Simulation summary

The reaction [C4H11O3Si]* + Ru(tmm)(CO)3 → [C4H11O3Si]Ru(tmm)(CO)2* + CO (Ru(tmm)(CO)3 = tricarbonyl(trimethylenemethane)ruthenium) at a full inhibitor layer of butyltrihydroxysilane (bound by Si(nBu)(OH)3 + NH2* → SiC4H11O3* + NH3; 3.4 per nm²), less one molecule per cell, on a-Si3N4 slab terminated by NH2 (4.3 nm⁻²) and NH (4.3 nm⁻²) (surface cell area 1.16 nm², p = 10 Pa) was studied in transition-state theory on optB88-vdW//r2SCAN+rVV10 (remark: not checked against measurements; its edge-sharing tetrahedra may be unusually reactive; one patch of a glass that a learned potential made; the reference layer relaxed to a lower form; the slab has a lower form; with estimated vibrations), where its Arrhenius activation energy for reaction from the adsorbed state (250 °C) equals 1.78 eV, its common logarithm of the forward reaction rate coefficient (per second, from the adsorbed state) at 250 °C equals -3.7, its lg(k_rev/s⁻¹), T = 250 °C equals 10.4 and its log10 of the reactive sticking coefficient at 250 °C equals -13.2. Within transition-state theory on r2SCAN+rVV10, the reaction MoO2Cl2 → MoO2Cl* + Cl* at a full inhibitor layer of butylamine (bound by BuNH2 → C4H10N* + ½ H2; 5.9 per nm²) on Mo (110), bare (surface cell area 1.54 nm², p = 10 Pa) (remark: not checked against measurements; from a constrained structure, not a true saddle; the adsorbed precursor is ionized, so this holds only at about one per cell; the inhibitors move aside, over an unknown barrier; the rate leaves out the wait in a deeper state, so may be far too fast; the top may be a constrained point on the way into the layer; with estimated vibrations) is found to have an Arrhenius activation energy for reaction from the adsorbed state (400 °C) of 2.03 eV, a log10 of the prefactor of the reaction from the adsorbed state in s⁻¹ at 400 °C of 12.2 and a common logarithm of the forward reaction rate coefficient (per second, from the adsorbed state) at 400 °C of -3.0. The reaction [C2H3O2]* + Hf(NMe2)4 → NMe2* + [C2H3O2]Hf(NMe2)3 (Hf(NMe2)4 = tetrakis(dimethylamido)hafnium) at a full inhibitor layer of acetic acid (bound by AcOH + OH* → C2H3O2* + H2O; 3.4 per nm²) on amorphous SiO2 with 4.1 OH/nm² (surface cell area 1.45 nm², p = 10 Pa) was studied in transition-state theory on ωB97M-V//r2SCAN+rVV10 (remark: not checked against measurements; from a constrained structure, not a true saddle; one patch of a glass that a learned potential made; the slab has a lower form; with estimated vibrations), where its Arrhenius activation energy for reaction from the adsorbed state (250 °C) equals 0.04 eV, its common logarithm of the forward reaction rate coefficient (per second, from the adsorbed state) at 250 °C equals 12.7, its lg(k_rev/s⁻¹), T = 250 °C equals 5.5 and its log10 of the reactive sticking coefficient at 250 °C equals -0.1. Within transition-state theory on optB88-vdW//r2SCAN+rVV10, the reaction CH3O3S* + H2 → MeSO3H + H* at a full inhibitor layer of methanesulfonic acid (bound by MeSO3H + OH* → CH3SO3* + H2O; 3.6 per nm²) on amorphous Al2O3 with 7.2 OH/nm² (surface cell area 1.11 nm², p = 10 Pa) (remark: r2SCAN+rVV10 missed its lab check on layers' densities and losses; a lower path may exist; one patch of a glass that a learned potential made; the reference surface relaxed to a lower form; the slab has a lower form) is found to have an Arrhenius activation energy for reaction from the adsorbed state (250 °C) of 2.12 eV, a common logarithm of the forward reaction rate coefficient (per second, from the adsorbed state) at 250 °C of -9.9, a lg(k_rev/s⁻¹), T = 250 °C of 8.1 and a log10 of the reactive sticking coefficient at 250 °C of -24.4. Within transition-state theory on optB88-vdW//r2SCAN+rVV10, the reaction [CH3S]* + HfCp(NMe2)3 → NMe2* + [CH3S]Hf(C5H5)(NMe2)2 (HfCp(NMe2)3 = (cyclopentadienyl)tris(dimethylamido)hafnium) at a full inhibitor layer of methanethiol (bound by MeSH + OH* → CH3S* + H2O; 3.3 per nm²) on amorphous HfO2 with 6.7 OH/nm² (surface cell area 1.19 nm², p = 10 Pa) (remark: not checked against measurements; from a constrained structure, not a true saddle; one patch of a glass that a learned potential made; the true top may be higher; with estimated vibrations) is found to have an Arrhenius activation energy for reaction from the adsorbed state (250 °C) of 0.68 eV, a common logarithm of the forward reaction rate coefficient (per second, from the adsorbed state) at 250 °C of 1.5, a lg(k_rev/s⁻¹), T = 250 °C of 7.5 and a log10 of the reactive sticking coefficient at 250 °C of -6.6. Within transition-state theory on optB88-vdW//r2SCAN+rVV10, the reaction Hf(NO3)4 → HfN4O12* (with its ring open) at a full inhibitor layer of acetic acid (bound by AcOH → C2H3O2* + ½ H2; 7.6 per nm²), less one molecule per cell, on Ru (0001), bare (surface cell area 1.57 nm², p = 10 Pa) (remark: not checked against measurements; from a constrained structure, not a true saddle; the adsorbed precursor is ionized, so this holds only at about one per cell; the top may be a constrained point on the way into the layer; with estimated vibrations) is found to have an Arrhenius activation energy for reaction from the adsorbed state (250 °C) of 0.59 eV and a common logarithm of the forward reaction rate coefficient (per second, from the adsorbed state) at 250 °C of 6.6. The reaction Ru(tmm)(CO)3 → Ru(tmm)(CO)2* + CO (Ru(tmm)(CO)3 = tricarbonyl(trimethylenemethane)ruthenium) on TiN(111), with a full layer of O in the places of the next N, and H on one O in three (0.93 nm² cell, gas at 10 Pa) was studied in transition-state theory on r2SCAN+rVV10 (remark: this method missed its lab check on sticking probabilities; a structure isn't fully relaxed; an approximate top, which may be no true saddle; with estimated vibrations), where its Arrhenius activation energy for reaction from the adsorbed state (250 °C) equals 1.78 eV, its log10 of the prefactor of the reaction from the adsorbed state in s⁻¹ at 250 °C equals 12.9, its common logarithm of the forward reaction rate coefficient (per second, from the adsorbed state) at 250 °C equals -4.2, its lg(k_rev/s⁻¹), T = 250 °C equals 4.7 and its log10 of the reactive sticking coefficient at 250 °C equals -15.4. The reaction Ru(EtCp)2 → C14H17Ru* + H* (by C-H scission; Ru(EtCp)2 = bis(ethylcyclopentadienyl)ruthenium) at a full inhibitor layer of butanethiol (bound by BuSH → C4H9* + S* + ½ H2; 2.7 per nm²) on W (110), bare (surface cell area 1.48 nm², p = 10 Pa) was studied in transition-state theory on r2SCAN+rVV10 (remark: not checked against measurements; an unconfirmed saddle; the inhibitors move aside, over an unknown barrier; with estimated vibrations), where its Arrhenius activation energy for reaction from the adsorbed state (250 °C) equals 1.29 eV, its log10 of the prefactor of the reaction from the adsorbed state in s⁻¹ at 250 °C equals 12.6, its common logarithm of the forward reaction rate coefficient (per second, from the adsorbed state) at 250 °C equals 0.2, its lg(k_rev/s⁻¹), T = 250 °C equals 4.9 and its log10 of the reactive sticking coefficient at 250 °C equals -10.2. Within transition-state theory on r2SCAN+rVV10, the reaction Hf(NMe2)4 → Hf(NMe2)3* + NMe2* (Hf(NMe2)4 = tetrakis(dimethylamido)hafnium) at a full inhibitor layer of bis(dimethylamino)dimethylsilane (bound by SiMe2(NMe2)2 → SiC4H12N* + C2H6N*; 1.3 per nm²), less one molecule per cell, on clean (001) surface of C54-TiSi2 (surface cell area 1.57 nm², p = 10 Pa) (remark: not checked against measurements; the slab has a lower form; with estimated vibrations) is found to have an Arrhenius activation energy for reaction from the adsorbed state (250 °C) of 0.57 eV, a log10 of the prefactor of the reaction from the adsorbed state in s⁻¹ at 250 °C of 13.1, a common logarithm of the forward reaction rate coefficient (per second, from the adsorbed state) at 250 °C of 7.6, a lg(k_rev/s⁻¹), T = 250 °C of 7.8 and a log10 of the forward rate per site in s⁻¹ at 250 °C, ignoring the reverse reaction of 4.1.